According to r2SCAN+rVV10, NaZrAl₄Si [P4/nmm, no. 129] (spin-unpolarized) has a formation energy per atom of -0.25 eV/atom.
At the DFT (r2SCAN) level, Rb₂PbTe₂ [Ibam, no. 72] shows a formation energy per atom of -0.93 eV/atom.
At the r2SCAN+rVV10 level, scandium(III) telluride [C2/m, no. 12] shows a formation energy per atom of -1.40 eV/atom.
According to DFT (r2SCAN), Cs₃Cu₃Mg₂ZnTe₆ [Imm2, no. 44] has a formation energy per atom of -0.82 eV/atom.
At the r2SCAN+rVV10 level, RbCu2TaSe4 [I-4m2] shows a formation energy per atom of -0.82 eV/atom.
According to DFT (r2SCAN), SrLaCuZnSi₂ [P3m1, no. 156] has a formation energy per atom of -0.59 eV/atom.
According to DFT (r2SCAN), Pd₅Pb₃ [C2/c, no. 15] has a formation energy per atom of -0.29 eV/atom.
According to r2SCANh, Ga₃₂BiAs₈P₂₃ [P4̄2m, no. 111] has a formation energy per atom of -0.50 eV/atom.